compound, system, method, remark, result
surface reaction cyclo[CH(CH3)CH2CH2CH2CH2](ads) → cyclo[C(CH3)CH2CH2CH2CH2](ads) + H(ads) on Rh(211), -, optB88-vdW//rev-vdW-DF2, not checked against measurements, reaction energy (each species adsorbed separately) -0.13 eV
reaction TiF4* + AlCl3* → AlCl3F* + TiF3* on the Al-terminated Al3Ti(110) surface, -, r2SCAN+rVV10//rev-vdW-DF2, this method puts whole depositions too far uphill; may include the slab's own magnetism, reaction energy (each species adsorbed separately) 0.81 eV
dissociation of adsorbed AlHBr2 into AlHBr* and Br* on Al-terminated Al3Ta(110), -, rev-vdW-DF2, this method puts whole depositions too far uphill, reaction energy (each species adsorbed separately) 0.55 eV
"TiN(111), with a full layer of O in the places of the next N, and H on one O in three", "reaction OH* + BuPO3H2 → O2P(OH)Bu* + H2O (BuPO3H2 = butylphosphonic acid), 0.93 nm² cell", r2SCAN+rVV10, not checked against measurements, reaction energy (from the separated reactants to the separated products) -0.47 eV
the reaction Mo(NH3)(Cp)* → Mo(NH3)* + (Cp)* on Mo/N-terminated β-Mo2N(001), -, r2SCAN+rVV10//rev-vdW-DF2, this method puts whole depositions too far uphill, reaction energy (each species adsorbed separately) 0.07 eV
pristine W(110), "reaction MoCl5 → MoCl5* (between the inhibitors) at a full inhibitor layer of iodoethane (bound by EtI → C2H4* + I* + ½ H2; 2.7 per nm²), A = 1.48 nm² per cell", r2SCAN+rVV10, "not checked against measurements; the inhibitors move aside, over an unknown barrier", reaction energy (from the separated reactants to the adsorbed products) -2.60 eV
the reaction N2H4* → 2 NH2* on Ru(0001) precovered with 2.5 acac per nm², "1.59 nm² cell, acac: acetylacetonate", RPBE//rev-vdW-DF2, not checked against measurements, reaction energy (each species adsorbed separately) -1.22 eV
"H-covered Ge(001)-2×1, with its top layer of Si", "reaction H* + H* → H2(g) (recombinative desorption) at the two atoms of one dimer (Si-H and Si-H), 2.56 nm² cell", HSE06-D3(BJ)//r2SCAN+rVV10, not checked against measurements, "reaction energy (to the separated products) 2.12 eV; reaction energy (to the adsorbed products, before desorption) 2.06 eV; desorption energy of the gaseous product 0.07 eV"
reaction Ir(cyclo[CCH2CH2CHCHCH2CH2CH])(EtCp)* → Ir(EtCp)* + cyclo[CCH2CH2CHCHCH2CH2CH]* on Ir(211), -, RPBE//rev-vdW-DF2, this method puts whole depositions too far uphill, reaction energy (each species adsorbed separately) -0.86 eV
"CHNH(ads) → CNH(ads) + H(ads) on TiSi(210) (Si termination, b < c < a setting)", -, optB88-vdW//rev-vdW-DF2, not checked against measurements, reaction energy (each species adsorbed separately) 0.44 eV
reaction Al(C2H5)(dmap)* → Al(C2H5)* + dmap* on Al-terminated θ-CuAl2(001), dmap: 1-dimethylamino-2-propoxide, rev-vdW-DF2, this method puts whole depositions too far uphill, reaction energy (each species adsorbed separately) 0.21 eV
amorphous Al2O3 with 7.2 OH/nm², "reaction O-H* + HBpin → O-B(pin)* + H2 (HBpin = pinacolborane), A = 1.11 nm² per cell", r2SCAN+rVV10, not checked against measurements; one patch of a glass that a learned potential made; other bonds change too; the slab has a lower form, reaction energy (from the separated reactants to the adsorbed products) -1.73 eV; reaction energy (from the separated reactants to the separated products) -1.62 eV; desorption energy of the gaseous product 0.10 eV
the reaction SiI3N(CH3)2* → N(CH3)2* + SiI3* on Si-terminated Mo3Si(110), -, RPBE//rev-vdW-DF2, not checked against measurements; an adsorbate has partly split, reaction energy (each species adsorbed separately) -1.32 eV
reaction MoCp(CO)2(NO)* → MoCp(CO)2* + NO* on Mo(111), -, rev-vdW-DF2, this method puts whole depositions too far uphill, reaction energy (each species adsorbed separately) -0.22 eV
SiI(CH3)3(a) → Si(CH3)3(a) + I(a) on the Cu(111) facet, -, r2SCAN+rVV10//rev-vdW-DF2, not checked against measurements, reaction energy (each species adsorbed separately) -0.95 eV
amorphous SiO2 with 4.1 OH per nm², "reaction [C2F3O2]* + Ru(tmm)(CO)3 → [C2F3O2]Ru(tmm)(CO)2* + CO (Ru(tmm)(CO)3 = tricarbonyl(trimethylenemethane)ruthenium) at a full inhibitor layer of CF3COOH (bound by CF3COOH + OH* → C2O2F3* + H2O; 3.4 per nm²), 1.45 nm² cell", ωB97M-V//r2SCAN+rVV10, not checked against measurements; one patch of a glass that a learned potential made; the slab has a lower form, reaction energy (from the separated reactants to the adsorbed products) 0.59 eV; reaction energy (from the separated reactants to the separated products) 0.90 eV